At the rev-vdW-DF2//r²SCAN+rVV10 level, the reaction HF(g) → F(surface) + 1/2 H2(g) on F-covered GaN(101̄0) at a coverage of 18.3 F atoms/nm², starting from the clean surface (0.99 nm² cell) (remark: not checked against measurements; a rebuilt layer, which a real surface needn't reach) shows a mean differential reaction energy over the range from zero to this coverage of -0.37 eV. According to ωB97M-V//r²SCAN+rVV10, the reaction GaCl3(g) → GaCl2* + Cl* (dissociative adsorption; GaCl2 goes to the Ga atom and Cl to the As atom) at a threefold atom at the trench's edge and the dimer atom that it bears (bare Ga and bare As) on clean GaAs(001) β2(2×4) (2.55 nm² cell) (remark: r2SCAN+rVV10 missed its lab check on barriers; one fragment hasn't reached its own site) has an activation energy from the adsorbed state of 1.99 eV and an ETS relative to separated reactants of 0.31 eV. At the RPBE + transition-state theory with r²SCAN vibrations level, the W vacancy on bcc W(310) (ideal cut) (remark: the same calculation in r2SCAN missed its lab check on pure metals' adatoms) shows a log₁₀(D⊥ / cm² s⁻¹) of the defect at 300 °C, perpendicular to [001] of -23.0, a log10 of the mass-transport surface diffusion coefficient multiplied by layer thickness (δD, cm³/s) at 100 °C, ⊥ [001] of -46.3, a log10 of the mass-transport surface diffusion coefficient multiplied by layer thickness (δD, cm³/s) at 300 °C, ⊥ [001] of -33.2 and a log10 of the mass-transport surface diffusion coefficient multiplied by layer thickness (δD, cm³/s) at 400 °C, ⊥ [001] of -29.5. According to r²SCAN on HSE06 geometries, Au on Si's site next to interstitial O in diamond cubic Si (Fd-3m) (charge 0, spin 1/2, about Cs symmetry, nucleus: Si with 3 Si at 2.33 to 2.36 Å and 1 Au at 2.42 Å, with the most spin, mean of 2 alike) (remark: the isotropic part lacks core polarization) has an isotropic part of the ²⁹Si hyperfine tensor of -86.2 MHz and an anisotropic ²⁹Si hyperfine constant b (A∥ = a + 2b) of -21.5 MHz.